{"formula": "Ta2Te2Se", "sg": "C2/m", "case": "two-dimensional crystal, layer number N = 1", "xc": "r2SCAN+D3(BJ)", "mean nearest-neighbour (NN) spacing [angstrom]": 2.680, "thickness t measured between outermost atomic centres [angstrom]": 4.326, "a-axis length [angstrom]": 3.466, "lattice parameter b [angstrom]": 20.48}
{"formula": "Fe4PtPd2Ni3 (110)", "sg": "P4mm", "case": "5.5 Å slab", "xc": "r²SCAN", "mean nearest-neighbour (NN) spacing [angstrom]": 2.468, "film thickness measured between the outermost atomic centers [angstrom]": 3.983, "smallest interatomic separation [angstrom]": 2.326}
{"formula": "Mg5Zn (110)", "sg": "P4/mmm", "case": "11.2 Å slab", "xc": "r²SCAN", "mean nearest-neighbour (NN) spacing [angstrom]": 2.964, "film thickness measured between the outermost atomic centers [angstrom]": 9.077, "smallest interatomic separation [angstrom]": 2.767}
{"formula": "MgCd2STe2", "sg": "P3m1", "case": "(11-20) surface, 8.8 Å film", "xc": "HSE06", "mean nearest-neighbour (NN) spacing [angstrom]": 2.628, "film thickness measured between the outermost atomic centers [angstrom]": 7.529, "smallest interatomic separation [angstrom]": 2.472}
{"formula": "MgPd6Ag5 (010)", "sg": "Cmmm", "case": "6.0 Å slab", "xc": "r²SCAN", "mean nearest-neighbour (NN) spacing [angstrom]": 2.742, "film thickness measured between the outermost atomic centers [angstrom]": 4.245, "smallest interatomic separation [angstrom]": 2.683}
{"formula": "La5P4S (100)", "sg": "I4/mmm", "case": "8.4 Å slab", "xc": "r²SCAN", "mean nearest-neighbour (NN) spacing [angstrom]": 2.868, "film thickness measured between the outermost atomic centers [angstrom]": 6.409, "smallest interatomic separation [angstrom]": 2.833}
{"formula": "Y6MnAs2 (10-10)", "sg": "P-62m", "case": "13.5 Å slab", "xc": "r²SCAN", "mean nearest-neighbour (NN) spacing [angstrom]": 2.974, "film thickness measured between the outermost atomic centers [angstrom]": 12.11, "smallest interatomic separation [angstrom]": 2.894}
{"formula": "NaCoF3", "sg": "Cmcm", "case": "(110) surface, 11.4 Å film", "xc": "HSE06", "mean nearest-neighbour (NN) spacing [angstrom]": 2.043, "film thickness measured between the outermost atomic centers [angstrom]": 10.74, "smallest interatomic separation [angstrom]": 1.901}
{"formula": "V2Co2Zn (100)", "sg": "P4/mbm", "case": "10.1 Å slab", "xc": "PBEsol", "mean nearest-neighbour (NN) spacing [angstrom]": 2.409, "film thickness measured between the outermost atomic centers [angstrom]": 8.867, "smallest interatomic separation [angstrom]": 2.335}
{"formula": "AlB2-type BaGa2", "sg": "P6/mmm", "case": "(11-20) surface, 17.5 Å film", "xc": "r²SCAN", "mean nearest-neighbour (NN) spacing [angstrom]": 2.852, "film thickness measured between the outermost atomic centers [angstrom]": 15.78, "smallest interatomic separation [angstrom]": 2.422}
{"formula": "MgBe2P2 (11-20)", "sg": "P-3m1", "case": "9.1 Å slab", "xc": "HSE06", "mean nearest-neighbour (NN) spacing [angstrom]": 2.238, "film thickness measured between the outermost atomic centers [angstrom]": 7.472, "smallest interatomic separation [angstrom]": 2.107}
{"formula": "Ba3WO6 (010)", "sg": "C2/m", "case": "6.1 Å slab", "xc": "HSE06", "mean nearest-neighbour (NN) spacing [angstrom]": 2.101, "film thickness measured between the outermost atomic centers [angstrom]": 4.819, "smallest interatomic separation [angstrom]": 1.799}
{"formula": "Pd4Ni", "case": "(001) film, about 9 Å thick ({100} on the underlying cubic axes), with Pt for the outermost Pd", "xc": "PBEsol", "mean nearest-neighbour (NN) spacing [angstrom]": 2.626, "thickness t measured between outermost atomic centres [angstrom]": 7.348, "first-neighbor distance from a substitutional site to the film's host atoms [angstrom]": 2.752}
{"formula": "Y4Ir2Pd (10-11)", "sg": "R-3m", "case": "4.1 Å slab", "xc": "r²SCAN", "mean nearest-neighbour (NN) spacing [angstrom]": 2.693, "film thickness measured between the outermost atomic centers [angstrom]": 3.302, "smallest interatomic separation [angstrom]": 2.631}
{"formula": "Y5GeTe4 (001)", "sg": "I4/m", "case": "12.0 Å slab", "xc": "r²SCAN", "mean nearest-neighbour (NN) spacing [angstrom]": 2.921, "film thickness measured between the outermost atomic centers [angstrom]": 9.656, "smallest interatomic separation [angstrom]": 2.780}
{"formula": "Fe7Co2", "sg": "P-3m1", "case": "(10-10) surface, 13.7 Å film", "xc": "PBEsol", "mean nearest-neighbour (NN) spacing [angstrom]": 2.378, "film thickness measured between the outermost atomic centers [angstrom]": 12.49, "smallest interatomic separation [angstrom]": 2.258}